According to HSE12, UWN4 (P4/mmm) (+1.5% biaxial strain in the (001) plane) has a volume of 10.9 Å³/atom.

According to PET-MAD-S 1.6 (machine-learned potential), Sc5Bi4Te (Immm) has a shear modulus (Hill average) of 30.07 GPa, a Young's modulus (Hill average) of 76.87 GPa, a Poisson's ratio (Hill average) of 0.278, a longitudinal speed of sound in a polycrystal of 3.659 km/s, a transverse speed of sound in a polycrystal of 2.029 km/s and an elastic Debye temperature of 224.3 K.

At the LDA level, W2RuPt (P4/mmm) shows a mean Fermi velocity of 6.444 10⁵ m/s.

At the PET-MAD-S 1.6 (machine-learned potential) level, ordered Cs$_{0.5}$Rb$_{0.5}$H (P4/mmm) shows an elastic constant C44 of 7.04 GPa, a Poisson's ratio (Hill average) of 0.183, a longitudinal speed of sound in a polycrystal of 2.969 km/s, a transverse speed of sound in a polycrystal of 1.849 km/s and an elastic Debye temperature of 205.6 K.

According to PBEsol, Co$_2$PtSiGe (Amm2) has a lattice constant a of 5.107 Å, a lattice constant b of 3.468 Å, a lattice constant c of 7.812 Å, a density of 9.931 g/cm³, a mean distance to the nearest neighbour of 2.368 Å and a shortest distance from Co to its first shell of neighbours of 2.313 Å.

According to HSE06, scheelite-type LuVO$_4$ (+0.8% axial strain in the [100] direction) has a theoretical band gap of 4.10 eV. In the lab, unstrained LuVO4 (I41/amd) shows a band gap of 3.8 eV (single crystal).

At the r2SCAN level, K$_2$CuAuCl$_6$ (I4/mmm) ((001) biaxial strain, ε = +1%) shows a volume of 26.1 Å³/atom.

At the rVV10 level, Pd$_2$S$_3$ (R$\bar{3}$m) shows a density of states within about 0.2 eV of the Fermi level of 0.593 states/eV per atom, a shear modulus (Hill average) of 30.60 GPa, a Young's modulus (Hill average) of 80.74 GPa, an elastic constant C11 of 128.0 GPa, an elastic constant C12 of 68.48 GPa and an elastic constant C13 of 51.63 GPa.

According to r2SCAN, KUF6 (R-3) has a largest spin moment on one atom of 1.101 μB.

At the HSE06 level, Cd2Zr3O8 (C2/m) shows a theoretical smallest direct gap of 4.957 eV.

According to LDA, InGa$_2$Al$_3$Sb$_6$ (R3) has an energy of formation of -0.13 eV/atom.

At the LDA level, TiNi$_3$AlGa (Pmm2) shows a density of states within about 0.2 eV of the Fermi level of 0.757 states/eV per atom.

At the HSE06+D3 level, CH$_7$P$_7$O$_4$ (Pc) ((100) biaxial strain, ε = +1%) shows a longest distance from P to its first shell of neighbours of 2.266 Å and a strain normal to the (100) plane of -0.332 %.

At the PBEsol level, BaHfSb2O8 (C2/m) shows a theoretical smallest direct gap of 2.442 eV.

At the HSE03 level, Hf$_3$Zr$_2$In$_3$ (Immm) (fixed Hf$_3$Ti$_2$In$_3$ cell) shows a density of states within about 0.2 eV of the Fermi level of 0.588 states/eV per atom.

According to MACE-MPA-0 (machine-learned potential), RbBeP (P63/mmc) (remark: without LO-TO splitting) has a top optical phonon of 594 cm-1.

According to r2SCAN+D3(BJ), Hf$_3$SSe$_3$Te$_2$ (P3m1) has an energy of formation of -1.41 eV/atom.

At the HSEsol level, TiV$_4$W (F$\bar{4}$3m) shows a theoretical band gap of 0.00 eV.

According to LDA, Zr3Ni4Ge2Si2 (Immm) (+2% biaxial strain in the (010) plane) has a density of states within about 0.4 eV of the Fermi level of 0.432 states/eV per atom.

According to PBEsol, Ni$_3$CdAl$_2$ (P4/mmm) has an energy of formation of -0.46 eV/atom.

At the PBEsol level, FeSn$_2$ (I4/mcm) (+3% shear deformation between [100] and [001]) shows a net moment of 0.46 μB/atom.

According to PET-OMat-S (machine-learned potential), TiNb3Ga4 (Pmm2) has a shear modulus (Hill average) of 62.47 GPa, a Young's modulus (Hill average) of 163.2 GPa, a Poisson's ratio (Hill average) of 0.306, a longitudinal speed of sound in a polycrystal of 5.457 km/s, a transverse speed of sound in a polycrystal of 2.883 km/s and an elastic Debye temperature of 375.2 K.

According to r2SCAN, TaNb$_3$AsP$_3$ (Cm) (under 5 GPa pressure) has a lattice constant a of 11.86 Å, a lattice constant b of 3.330 Å, a lattice constant c of 6.707 Å, a density of 8.198 g/cm³, a mean distance to the nearest neighbour of 2.524 Å and a shortest distance from As to its first shell of neighbours of 2.581 Å.

According to PBEsol, Li4OBr2 (I4/mmm) (+2% biaxial strain in the (110) plane) has a volume of 15.1 Å³/atom.